Calculated properties

Si$_{32}$P$_{4}$O$_{74}$ supercell representing PSG with Si/P = 8, reaction P=O + HCl → P(Cl)-OH of one molecule with one P=O bond, at one 1.45 Å bond picked for a low transition state, with the attacked P bonded to 4 O, and the double bond's O to 1 P, in the product; r2SCAN+rVV10 (remark: the glass is a bond-switching model); net atomic charge on the attacked P (Bader): 3.51 e; partial charge on the double bond's oxygen from Bader analysis: -1.40 e; Bader charge of the molecule-derived Cl: -0.52 e; Bader charge on the transferred H atom: 0.67 e